Simulation summary

V<sub>2</sub>Ti<sub>2</sub>C<sub>3</sub>(001) surface (C2/m, #12), 4.9 Å thin film by DFT (r2SCAN) → theoretical band gap 0.00 eV
Ni<sub>4</sub>PtFe<sub>4</sub>Mn(110) surface (P4mm, #99), 7.2 Å thin film by BEEF-vdW → density of states within about 0.2 eV of the Fermi level 1.020 states/eV per atom, spin polarisation near the Fermi level -58.76 %, largest spin moment on one atom 3.969 μB
Co<sub>9</sub>IrRu<sub>4</sub> (P3m1, #156) by DFT-PBEsol → energy of formation 0.11 eV/atom
Ag<sub>2</sub>Au<sub>10</sub>Ca (P-1, #2) by DFT (r2SCAN) → lattice constant a 5.758 Å, lattice constant b 7.130 Å, lattice constant c 7.225 Å
Sr<sub>2</sub>TeH<sub>2</sub>(100) surface (I4/mmm, #139), 8.2 Å thin film by hybrid DFT (HSE06) (remark: doubtful: it includes the strain energy of another functional's geometry) → surface energy 0.78 J/m2
In<sub>3</sub>NiRh<sub>2</sub>Y<sub>3</sub>(10-10) surface (P-62m, #189), 12.8 Å thin film by DFT-PBEsol → surface energy 1.49 J/m2
SnAg<sub>2</sub>BeSe<sub>4</sub>(100) surface (I-4, #82), 5.9 Å thin film by r2SCAN+rVV10 → electron affinity 5.32 eV
anorpiment (As<sub>2</sub>S<sub>3</sub>) (P-1, #2) by rVV10 → theoretical widest gap near the Fermi level 1.571 eV, theoretical gap between filled and empty levels 1.571 eV; vs experiment: As2S3 (amorphous): optical gap 2.4 eV (optical absorption and photoconductivity)
Al<sub>2</sub>RuNb (P4/mmm, #123) by hybrid DFT (HSE06) → density of states within about 0.4 eV of the Fermi level 0.380 states/eV per atom, shear modulus (Hill average) 111.1 GPa, Young's modulus (Hill average) 276.9 GPa, elastic constant C11 352.6 GPa, elastic constant C12 101.8 GPa, elastic constant C13 113.5 GPa
In<sub>4</sub>CuPt<sub>2</sub>(11-20) surface (R-3m, #166), 6.4 Å thin film by DFT (r2SCAN) → work function 4.36 eV
InIr<sub>2</sub>Sc (P4/mmm, #123), neutral iridium-site vacancy (V<sub>Ir</sub>), simulation box of 32 atoms by AM05 → density of states within about 0.4 eV of the Fermi level 0.300 states/eV per atom
LaAg3Zn2 (P6/mmm), neutral Ag-on-Zn antisite, 36-atom cell by optPBE-vdW → density of states within about 0.4 eV of the Fermi level 0.580 states/eV per atom
Ga<sub>6</sub>In<sub>2</sub>N<sub>7</sub>Sb (Pm, #6), neutral interstitial lithium atom (Li<sub>i</sub>), simulation box of 32 atoms by SG4 → density of states within about 0.4 eV of the Fermi level 0.105 states/eV per atom
ZnAg<sub>2</sub>SiTe<sub>4</sub> (I-42m, #121), neutral tellurium-site vacancy (V<sub>Te</sub>), simulation box of 32 atoms by hybrid DFT (HSE06) → theoretical widest gap near the Fermi level 0.814 eV, theoretical gap between filled and empty levels 0.814 eV
CuAg<sub>3</sub>(100) surface (P4/nmm, #129), 5.7 Å thin film by DFT (r2SCAN) → work function 4.21 eV
BiCdKCl<sub>6</sub>(11-20) surface (P312, #149), 13.8 Å thin film by DFT (r2SCAN) → ionization energy 7.45 eV
Al<sub>3</sub>Cu<sub>7</sub>Ru<sub>2</sub> (P3m1, #156), neutral aluminum-on-ruthenium antisite (Al<sub>Ru</sub>) (next to 4 Al, 9 Cu and 1 Ru), 36-atom supercell, elemental reference states by r2SCAN+SOC → defect formation energy -1.17 eV
La3Ni2Si3 (Cmcm), (010) surface, 10.9 Å film by DFT (r2SCAN) → density of states within about 0.2 eV of the Fermi level 0.588 states/eV per atom
ZrMgNa<sub>2</sub>Se<sub>4</sub> (P2/m, #10) by DFT-PBEsol → bulk modulus 44 GPa
CsSiTe<sub>3</sub> (Cc, #9), iodine dopant on a tellurium site (I<sub>Te</sub>) (site 2 of 6), 1-in-24 replacement by DFT (r2SCAN) → substitution energy 0.20 eV
Ir<sub>8</sub>W (I4/mmm, #139) by vdW-DF2 → density of states within about 0.4 eV of the Fermi level 0.952 states/eV per atom
Al<sub>2</sub>Mo<sub>2</sub>Ti(100) surface (P4/mbm, #127), 10.1 Å thin film by hybrid DFT (HSE06) → density of states within about 0.2 eV of the Fermi level 0.400 states/eV per atom
Ag2 O4 Pd1 Pt1 (P2/m, no. 10) by WC (remark: doubtful: it includes the strain energy of another functional's geometry) → energy of formation -0.32 eV/atom
HgAg<sub>2</sub>I<sub>4</sub>(101) surface (I-42m, #121), 22.6 Å thin film by DFT (r2SCAN) → electron affinity 4.40 eV
ScY<sub>2</sub>Mg (P4/mmm, #123) by hybrid DFT (HSE06) (remark: doubtful: it includes the strain energy of another functional's geometry) → energy of formation -0.05 eV/atom
TiZr<sub>3</sub>Te<sub>12</sub> (Cm, #8) by r2SCAN+D3(BJ) → volume 28.9 Å³/atom
Ga<sub>2</sub>Te<sub>5</sub> (Cmc2<sub>1</sub>, #36) by rev-vdW-DF2 → energy of formation -0.21 eV/atom
PtNa<sub>2</sub>I<sub>6</sub> (R-3, #148), 2D sheet, thickness 1 layer by optB86b-vdW → ionization energy 6.43 eV
Al<sub>2</sub>Fe<sub>3</sub>B<sub>2</sub> (Cmmm, #65) by PBEsol+DMFT → largest lasting moment of a d shell in the paramagnet 0.623 μB, largest instantaneous moment of a d shell 1.775 μB, mass enhancement of the quasiparticles 1.836
CuSO<sub>4</sub>, nitrogen dopant on an oxygen site (N<sub>O</sub>) (1-fold site) in a sheet, 1-in-16 replacement by SOGGA (remark: not the ground state; doubtful) → ionization energy 7.27 eV
VNiO<sub>4</sub> (Imma, #74), molybdenum dopant on a vanadium site (Mo<sub>V</sub>), 1-in-6 replacement by HISS → theoretical widest gap near the Fermi level 1.129 eV, theoretical gap between filled and empty levels 0.019 eV, net spin moment of the cell 7 μB, largest spin moment on one atom 1.454 μB
Al<sub>8</sub>Fe<sub>4</sub>Ca (I4/mmm, #139), neutral iron-site vacancy (V<sub>Fe</sub>), simulation box of 26 atoms by hybrid DFT (HSE06) → density of states within about 0.4 eV of the Fermi level 0.304 states/eV per atom, spin polarisation near the Fermi level -24.33 %, net spin moment of the cell 16.91 μB, largest spin moment on one atom 2.761 μB